Calculated properties

| Compound | Symmetry | Method | Result |
|---|---|---|---|
| TiMoWAl | P4mm | PET-OMat-S (machine-learned potential) | Hill shear modulus 78.45 GPa; Young's modulus (Voigt–Reuss–Hill average) 204.4 GPa; elastic modulus C<sub>11</sub> 267.0 GPa; elastic modulus C<sub>12</sub> 135.7 GPa; elastic modulus C<sub>13</sub> 137.4 GPa; elastic modulus C<sub>33</sub> 212.5 GPa |
| Cd2TeSe | P-4m2 | PET-OMAD-S (machine-learned potential) | Hill shear modulus 13.65 GPa; Young's modulus (Voigt–Reuss–Hill average) 37.20 GPa; maximum phonon frequency at Γ (simulation cell) 172.7 cm-1; excess enthalpy over a mechanical mixture of F-43m CdTe and F-43m CdSe 14.38 meV per atom; ν<sub>VRH</sub> 0.362; longitudinal sound velocity v<sub>l</sub> (polycrystalline) 3.311 km/s |
| Cd<sub>3</sub>HgZn<sub>2</sub>Te<sub>6</sub> | P3m1 | PET-OMat-S (machine-learned potential) | Hill shear modulus 14.93 GPa; Young's modulus (Voigt–Reuss–Hill average) 39.39 GPa; elastic modulus C<sub>11</sub> 56.42 GPa; elastic modulus C<sub>12</sub> 28.63 GPa; elastic modulus C<sub>13</sub> 22.33 GPa; elastic modulus C<sub>33</sub> 66.99 GPa |
| trihafnium tetranitride | C2/m | DFT (r2SCAN) | Hill shear modulus 133.4 GPa; Young's modulus (Voigt–Reuss–Hill average) 331.5 GPa; ν<sub>VRH</sub> 0.243; longitudinal sound velocity v<sub>l</sub> (polycrystalline) 6.033 km/s; speed of sound (shear waves, polycrystal) 3.517 km/s |
| Y<sub>3</sub>CuO<sub>6</sub> | P-1 | MACE-MPA-0 (machine-learned potential) | Hill shear modulus 55.72 GPa; Young's modulus (Voigt–Reuss–Hill average) 147.9 GPa; ν<sub>VRH</sub> 0.327; longitudinal sound velocity v<sub>l</sub> (polycrystalline) 6.399 km/s; speed of sound (shear waves, polycrystal) 3.243 km/s; Debye temperature (elastic) 456.1 K |
| KNaLi<sub>2</sub>Be<sub>4</sub>SbP<sub>3</sub> | Cm | PET-OMAD-S (machine-learned potential) | Hill shear modulus 26.08 GPa; Young's modulus (Voigt–Reuss–Hill average) 66.00 GPa; maximum phonon frequency at Γ (simulation cell) 656.1 cm-1; ν<sub>VRH</sub> 0.265; longitudinal sound velocity v<sub>l</sub> (polycrystalline) 5.601 km/s; speed of sound (shear waves, polycrystal) 3.167 km/s |
| BaGaSiF | P4/nmm | PET-MAD-S 1.6 (machine-learned potential) | Hill shear modulus 22.89 GPa; Young's modulus (Voigt–Reuss–Hill average) 59.85 GPa; elastic modulus C<sub>11</sub> 84.84 GPa; elastic modulus C<sub>12</sub> 45.22 GPa; elastic modulus C<sub>13</sub> 39.85 GPa; elastic modulus C<sub>33</sub> 58.53 GPa |
| YCu<sub>2</sub>Sn | Fm-3m | PET-MAD-S 1.6 (machine-learned potential) | Hill shear modulus 31.17 GPa; Young's modulus (Voigt–Reuss–Hill average) 82.89 GPa; elastic modulus C<sub>11</sub> 125.0 GPa; elastic modulus C<sub>12</sub> 54.24 GPa; elastic modulus C<sub>13</sub> 63.55 GPa; elastic modulus C<sub>33</sub> 116.4 GPa |
| Pb<sub>3</sub>SnS<sub>3</sub>Se | R3m | PET-OMAD-S (machine-learned potential) | Hill shear modulus 24.34 GPa; Young's modulus (Voigt–Reuss–Hill average) 63.28 GPa; elastic modulus C<sub>11</sub> 84.67 GPa; elastic modulus C<sub>12</sub> 28.41 GPa; elastic modulus C<sub>13</sub> 45.13 GPa; elastic modulus C<sub>33</sub> 67.86 GPa |
| MgCo<sub>2</sub>In | Fm-3m | SevenNet-l3i5 (machine-learned potential) | Hill shear modulus 28.16 GPa; Young's modulus (Voigt–Reuss–Hill average) 78.17 GPa; elastic modulus C<sub>11</sub> 133.5 GPa; elastic modulus C<sub>12</sub> 107.4 GPa; elastic modulus C<sub>44</sub> 46.76 GPa; ν<sub>VRH</sub> 0.388 |
| In<sub>2</sub>Al<sub>2</sub>AsSb<sub>3</sub> | R3m | PET-MAD-S 1.6 (machine-learned potential) | Hill shear modulus 23.71 GPa; Young's modulus (Voigt–Reuss–Hill average) 61.26 GPa; elastic modulus C<sub>11</sub> 85.68 GPa; elastic modulus C<sub>12</sub> 33.36 GPa; elastic modulus C<sub>13</sub> 27.52 GPa; elastic modulus C<sub>33</sub> 93.88 GPa |
| Sn2HfS3Se3 | P3m1 | PET-OMat-S+D3(BJ) (machine-learned potential) | Hill shear modulus 22.25 GPa; Young's modulus (Voigt–Reuss–Hill average) 55.78 GPa; elastic modulus C<sub>11</sub> 122.5 GPa; elastic modulus C<sub>12</sub> 33.66 GPa; elastic modulus C<sub>13</sub> 12.53 GPa; elastic modulus C<sub>33</sub> 38.24 GPa |